initially clean NiAl(110) after adsorption of 13.0 H atoms per nm², removal of one surface atom as Ni(g), cell area 0.92 nm² | rev-vdW-DF2//r²SCAN+rVV10 (remark: not checked against measurements; an upper bound) | energy required for removal at the least strongly held site found, any ligands being taken from the surface 5.57 eV
clean Cu(111) surface after uptake of 13.7 Cl atoms/nm², removal of one surface atom as CuCl2(g), cell area 0.66 nm² | r²SCAN+rVV10 (remark: not checked against measurements; a rebuilt layer, which a real surface needn't reach; an upper bound) | energy required for removal at the least strongly held site found, any ligands being taken from the surface 1.63 eV
clean Al(110) surface after uptake of 4.4 I atoms/nm², removal of one surface atom as AlI3(g), cell area 0.90 nm² | r²SCAN+rVV10 (remark: not checked against measurements; an upper bound) | energy required for removal at the least strongly held site found, any ligands being taken from the surface 2.48 eV
amorphous HfO2 with 6.7 OH per nm², after adsorbing 5.0 HF per nm², removal of one surface atom as H2O(g), 1.20 nm² cell | RPBE//r²SCAN+rVV10 (remark: not checked against measurements; a rebuilt layer, which a real surface needn't reach; an upper bound; one patch of a glass that a learned potential made) | energy required for removal at the least strongly held site found, any ligands being taken from the surface 0.15 eV
hydroxylated monoclinic ZrO₂(-111), with 4.5 bridging OH per nm², after replacing 3.0 OH per nm² by F, removal of one surface atom as ZrF4(g), cell area 1.33 nm² | r²SCAN+rVV10 (remark: not checked against measurements; an upper bound) | energy required for removal at the least strongly held site found, any ligands being taken from the surface 6.89 eV
HBr/Si(100) at a coverage of 5.1 HBr per nm², starting from the clean p(2×2) buckled-dimer surface, removal of one surface atom as SiHBr(g), cell area 1.18 nm² | rev-vdW-DF2//r²SCAN+rVV10 (remark: not checked against measurements; a rebuilt layer, which a real surface needn't reach; an upper bound) | energy required for removal at the least strongly held site found, any ligands being taken from the surface 3.68 eV
AlN(10-10), with one NH2 on each top Al and one H on each top N, after adsorbing 4.3 HF per nm², removal of one surface atom as AlF3(g), 0.93 nm² cell | rev-vdW-DF2//r²SCAN+rVV10 (remark: not checked against measurements; an upper bound) | energy required for removal at the least strongly held site found, any ligands being taken from the surface 7.82 eV
initially bare bixbyite In2O3(111), after adsorbing 6.8 HBr per nm², removal of one surface atom as H2O(g), 1.78 nm² cell | RPBE//r²SCAN+rVV10 (remark: not checked against measurements; a rebuilt layer, which a real surface needn't reach; an upper bound) | energy required for removal at the least strongly held site found, any ligands being taken from the surface -0.09 eV
clean p(2×2)-reconstructed Ge(100) surface with asymmetric (buckled) dimers after uptake of 1.6 Br atoms/nm², removal of one surface atom as GeBr2(g), cell area 1.28 nm² | r²SCAN+rVV10 (remark: not checked against measurements; an upper bound) | energy required for removal at the least strongly held site found, any ligands being taken from the surface 3.98 eV
initially clean TiN(100) after O-for-N substitution at 1.4 nm⁻², removal of one surface atom as NO(g), cell area 0.71 nm² | r²SCAN+rVV10 (remark: not checked against measurements; an upper bound) | energy required for removal at the least strongly held site found, any ligands being taken from the surface 10.19 eV
rearranged form of bare C54-TiSi2(001), after adsorbing 15.3 Cl per nm², removal of one surface atom as SiCl4(g), cell area 1.57 nm² | RPBE//r²SCAN+rVV10 (remark: not checked against measurements; a rebuilt layer, which a real surface needn't reach; an upper bound) | energy required for removal at the least strongly held site found, any ligands being taken from the surface -0.68 eV
surface obtained by adsorbing 1.7 HF per nm² on bare a-InGaZnO₄, removal of one surface atom as ZnF2(g), cell area 1.16 nm² | rev-vdW-DF2//r²SCAN+rVV10 (remark: not checked against measurements; a rebuilt layer, which a real surface needn't reach; an upper bound; one patch of a glass that a learned potential made) | energy required for removal at the least strongly held site found, any ligands being taken from the surface 4.30 eV
initially bare Si0.5Ge0.5(100), with buckled dimers (p(2×2)), after adsorbing 8.2 Br per nm², removal of one surface atom as GeBr4(g), cell area 1.23 nm² | r²SCAN+rVV10 (remark: not checked against measurements; a rebuilt layer, which a real surface needn't reach; an upper bound; one random arrangement of the alloy) | energy required for removal at the least strongly held site found, any ligands being taken from the surface 3.32 eV
surface obtained by adsorbing 7.2 HF per nm² on bare a-Al₂O₃, removal of one surface atom as AlF3(g), cell area 1.11 nm² | HSE06//r²SCAN+rVV10 (remark: not checked against measurements; a rebuilt layer, which a real surface needn't reach; an upper bound; one patch of a glass that a learned potential made) | energy required for removal at the least strongly held site found, any ligands being taken from the surface 3.71 eV
initially clean rutile TiO₂(110) with 5.2 adsorbed HF molecules per nm², removal of one surface atom as TiF4(g), cell area 1.15 nm² | rev-vdW-DF2//r²SCAN+rVV10 (remark: not checked against measurements; a rebuilt layer, which a real surface needn't reach; an upper bound; sensitive to the slab's thickness) | energy required for removal at the least strongly held site found, any ligands being taken from the surface 4.65 eV
initially clean RuAl(110) after adsorption of 12.0 I atoms per nm², removal of one surface atom as AlI3(g), cell area 1.00 nm² | rev-vdW-DF2//r²SCAN+rVV10 (remark: not checked against measurements; a rebuilt layer, which a real surface needn't reach; an upper bound; r2SCAN+rVV10's magnetism here may be an artefact) | energy required for removal at the least strongly held site found, any ligands being taken from the surface 0.90 eV
4H-SiC(0001), with one H on each top Si atom, after adsorbing 12.2 O per nm², removal of one surface atom as SiO(g), cell area 0.98 nm² | r²SCAN+rVV10 (remark: not checked against measurements; a rebuilt layer, which a real surface needn't reach; an upper bound; on the hexagonally stacked one of this polytype's two terraces) | energy required for removal at the least strongly held site found, any ligands being taken from the surface 11.40 eV
(0001) surface of GaN, three quarters of its topmost gallium atoms capped by OH and the remainder by H₂O, following adsorption of 7.6 HF per square nanometer, removal of one surface atom as NH3(g), cell area 1.05 nm² | HSE06//r²SCAN+rVV10 (remark: not checked against measurements; a rebuilt layer, which a real surface needn't reach; an upper bound; the polar slab has an unscreened field; the starting surface has a lower form) | energy required for removal at the least strongly held site found, any ligands being taken from the surface 0.31 eV
initially bare Mo(110), after adsorbing 28.6 H per nm², removal of one surface atom as MoH2(g), 0.84 nm² cell | r²SCAN+rVV10 (remark: not checked against measurements; a rebuilt layer, which a real surface needn't reach; an upper bound) | energy required for removal at the least strongly held site found, any ligands being taken from the surface 5.71 eV
initially bare MgO(100), after replacing 0.7 O per nm² by 2 F each, removal of one surface atom as MgF2(g), 1.41 nm² cell | HSE06//r²SCAN+rVV10 (remark: not checked against measurements; an upper bound) | energy required for removal at the least strongly held site found, any ligands being taken from the surface 6.15 eV
rearranged form of hydroxylated hexagonal La2O3(0001), with OH, after adsorbing 6.7 HCl per nm², removal of one surface atom as LaCl3(g), 1.20 nm² cell | r²SCAN+rVV10 (remark: not checked against measurements; a rebuilt layer, which a real surface needn't reach; an upper bound) | energy required for removal at the least strongly held site found, any ligands being taken from the surface 5.32 eV
clean Ru(0001) surface after uptake of 1.3 S atoms/nm², removal of one surface atom as Ru(g), cell area 0.76 nm² | RPBE//r²SCAN+rVV10 (remark: not checked against measurements; an upper bound) | energy required for removal at the least strongly held site found, any ligands being taken from the surface 7.72 eV
hydroxylated rutile SnO2(110), with 4.7 terminal OH and 4.7 bridging OH per nm², after replacing 4.7 OH per nm² by Cl, removal of one surface atom as SnCl4(g), cell area 1.29 nm² | HSE06//r²SCAN+rVV10 (remark: not checked against measurements; an upper bound; sensitive to the slab's thickness) | energy required for removal at the least strongly held site found, any ligands being taken from the surface 5.45 eV
fluorinated wurtzite-phase ZnO(0001) precovered with 5.6 F atoms/nm² in bridging positions, where 3.7 O atoms/nm² have each been exchanged for 2 more F atoms, removal of one surface atom as ZnF2(g), cell area 1.08 nm² | HSE06//r²SCAN+rVV10 (remark: not checked against measurements; an upper bound; the polar slab has an unscreened field) | energy required for removal at the least strongly held site found, any ligands being taken from the surface 2.95 eV
clean Ni(100) surface after uptake of 1.0 S atoms/nm², removal of one surface atom as Ni(g), cell area 0.96 nm² | RPBE//r²SCAN+rVV10 (remark: not checked against measurements; an upper bound; its electronic state is in doubt) | energy required for removal at the least strongly held site found, any ligands being taken from the surface 4.98 eV
initially bare CoSi2(111), ending in a Si-Co-Si trilayer, after adsorbing 8.2 H per nm², removal of one surface atom as SiH4(g), 1.10 nm² cell | r²SCAN+rVV10 (remark: not checked against measurements; an upper bound) | energy required for removal at the least strongly held site found, any ligands being taken from the surface 3.89 eV